Computed values

At the r²SCAN-L level, TiCu$_3$ in Fm-3m shows a DOS within ~0.4 eV of E$_F$ of 0.701 states/eV per atom.
According to BLYP, a (100) slab of TiPd$_2$Au$_4$ in C2/m (film thickness 13.5 Å) has a DOS within ~0.2 eV of E$_F$ of 0.554 states/eV per atom.
According to GGA-PBEsol, Fe$_3$CoPtNi in Amm2 has a DOS within ~0.4 eV of E$_F$ of 1.100 states/eV per atom, a spin polarization near E$_F$ of -23.99 % and a maximum atom-resolved spin moment of 2.621 μB.
At the HSE level, parkerite-type Rh$_3$Bi$_2$Se$_2$ shows a DOS within ~0.4 eV of E$_F$ of 0.257 states/eV per atom.
According to HSE06+D3(BJ), In$_2$Ga$_2$Se$_3$Te in Pm has a theoretical bandgap energy of 1.08 eV.
At the r²SCAN level, Y$_3$Ru$_2$Au in P4/mmm shows an a of 3.438 Å, a c of 10.50 Å, a ρ of 8.909 g/cm3, a mean nearest-neighbour (NN) spacing of 2.954 Å and a minimum interatomic distance of 2.911 Å.
According to SOGGA, the (11-20) surface of RbNiInCl6 in P312 (6.3 Å film) has an EA of 5.61 eV.
At the HISS+SOC level, the (11-20) surface of CdGaSbSe in R3m (10.8 Å film) shows a VBM depth below vacuum of 5.51 eV.
According to GGA-PBEsol, Ni2AgSn4 in R-3m has a bulk modulus of 95 GPa.
At the HSE level, a (100) slab of UCu$_2$Ge$_2$ in I4/mmm (film thickness 4.0 Å) shows a WF of 4.41 eV.
At the GGA-PBEsol level, Ti$_2$Pd$_2$In in P4/mbm shows a DOS within ~0.2 eV of E$_F$ of 0.877 states/eV per atom, a G$_H$ of 48.73 GPa, a modulus of elasticity (Hill average) of 131.8 GPa, a c$_{11}$ of 215.9 GPa, a c$_{12}$ of 120.2 GPa and a c$_{13}$ of 126.3 GPa.
At the LDA level, CuAl2-type FeGe$_2$ shows a DOS within ~0.4 eV of E$_F$ of 0.545 states/eV per atom, a spin polarization near E$_F$ of -21.60 % and a maximum atom-resolved spin moment of 1.544 μB. In experiments on it, the ordered moment is 1 μB (for Fe, 4.2 K, approximate).
According to r²SCAN, CoAuSn$_4$ in P4/mmm has an a of 4.482 Å, a c of 6.614 Å, a ρ of 9.134 g/cm3, a mean nearest-neighbour (NN) spacing of 2.733 Å and an average distance d$_{avg}$ from Co to the 8 nearest atoms of 2.706 Å.
According to GGA-PBEsol, a substitutional Te impurity at the P site in BaIr$_8$P$_4$ in P-1 (1 in every 8 substituted) has a DOS within ~0.4 eV of E$_F$ of 0.441 states/eV per atom.
According to HSE, a neutral Mo vacancy in Mo3Cr in Pm-3n (32-atom cell) has a DOS within ~0.4 eV of E$_F$ of 0.507 states/eV per atom.
At the rMS-RPBEl level, a neutral Hf vacancy defect in ScHf$_2$Ir$_9$ in P4/mmm (calculated in a cell of 24 atoms) shows a DOS within ~0.4 eV of E$_F$ of 0.895 states/eV per atom.
According to GGA-PBEsol, a (110)-oriented slab of PtPdCu$_2$ (t ≈ 8 Å, outermost Cu atoms replaced with Mg) has a DOS within ~0.2 eV of E$_F$ of 0.405 states/eV per atom.
According to optPBE-vdW, RbAgO2 in Cmcm has a cell volume per atom of 21.6 Å^3/atom.
At the PBEsol+SOC level, a potassium-on-strontium substitution in Sr2CoTaO6 in Fm-3m, no. 225 (1 in 8) shows a theoretical largest energy gap near the Fermi level of 0.303 eV and a theoretical energy of the lowest unoccupied state relative to the highest occupied state of 0.000 eV.
According to GGA-PBEsol, a neutral Se vacancy (next to 2 Cr and 1 Hf) in Cr3GaHfSe8 in R3m (26-atom cell) (remark: doubtful: the moment doesn't fit the electron count, so bands are partly filled on this k-mesh) has a DOS within ~0.4 eV of E$_F$ of 0.275 states/eV per atom, a spin polarization near E$_F$ of 9.24 %, a total spin magnetic moment of the cell of 18.64 μB and a maximum atom-resolved spin moment of 3.123 μB.
At the LDA level, TaFe in Pm-3m shows a DOS within ~0.2 eV of E$_F$ of 0.823 states/eV per atom, a mean carrier speed at the Fermi energy of 4.409 10⁵ m/s, a spin polarization near E$_F$ of 63.84 %, a maximum atom-resolved spin moment of 0.936 μB, a magnetocrystalline anisotropy energy (MAE, easy axis positive) of 0.000 meV/atom and a volumetric magnetocrystalline anisotropy K$_{mc}$ (positive for easy axis, negative for easy plane) of 0.000 MJ/m³.
At the PET-OMAD-S (machine-learned potential) level, Y4Si5Ge in C2/m shows a bulk modulus of 83 GPa.
At the r²SCAN+SOC level, Sr$_2$Au$_4$Al$_3$Ge in P-4m2 shows a DOS within ~0.4 eV of E$_F$ of 0.393 states/eV per atom.
According to BEEF-vdW, PtGe$_2$ in Pnnm has a DOS within ~0.4 eV of E$_F$ of 0.394 states/eV per atom.